Computed values

With mTASK, we obtain for MgGa2SnAs4 (space group I-42m) a hole mass (harmonic mean over directions) of 0.199 m_e.

Calculations on Pb4Cd2S3Se3 (space group C2/m) with DFT-LDA (remark: doubtful: the gap is so narrow that the bands may be inverted) yield a hole mass (harmonic mean over directions) of 0.228 m_e.

With r2SCAN+D3(BJ), we obtain for a 2D form of Sb<sub>3</sub>AsSe<sub>6</sub> (space group P2<sub>1</sub>/m, no. 11) (1 layer) a hole mass (harmonic mean over directions) of 1.299 m_e.

With r2SCAN+SOC, we obtain for BeCu<sub>2</sub>Br<sub>4</sub> (space group I-42m, no. 121) a hole mass (harmonic mean over directions) of 1.471 m_e.

With r²SCAN, we obtain for ordered Mg<sub>0.5</sub>Zn<sub>0.5</sub>Na<sub>2</sub>SiSe<sub>4</sub> (space group Amm2, no. 38) (remark: doubtful) a hole mass (harmonic mean over directions) of 1.071 m_e.

With r²SCAN, we obtain for BaAg<sub>2</sub>SnS<sub>2</sub>Se<sub>2</sub> (space group C2, no. 5) a hole mass (harmonic mean over directions) of 0.420 m_e.

Calculations on a 2D form of InRhBr<sub>6</sub> (space group C2, no. 5) (2 layers) with TASK (remark: doubtful) yield a hole mass (harmonic mean over directions) of 2.841 m_e.

Calculations on ordered Cs<sub>1.5</sub>Rb<sub>0.5</sub>PdSe<sub>2</sub> (space group Cm, no. 8) with vdW-DF-cx yield a hole mass (harmonic mean over directions) of 1.224 m_e.